Simulation summary

* cubic HfN in Fm-3m, cubic, Mg in solid solution, chemical potentials bounded by the elemental phases or spontaneous vacancy formation, competing compounds not considered: RPBE on r2SCAN geometries (remark: the same calculation in r2SCAN missed its lab check) equilibrium activation energy for diffusion by the Hf vacancy mechanism, relative to its most stable site (Hf-rich limit) 4.85 eV, equilibrium activation energy for diffusion by the Hf vacancy mechanism, relative to its most stable site (N-rich limit) 4.09 eV
* cubic HfC in Fm-3m, cubic, Ga in solid solution, chemical potentials bounded by the elemental phases or spontaneous vacancy formation, competing compounds not considered: optB86b-vdW on r2SCAN geometries (remark: the same calculation in r2SCAN missed its lab check; this route is in doubt) equilibrium activation energy for diffusion by the Hf vacancy mechanism, relative to its most stable site (Hf-rich limit) 14.02 eV, equilibrium activation energy for diffusion by the Hf vacancy mechanism, relative to its most stable site (C-rich limit) 9.79 eV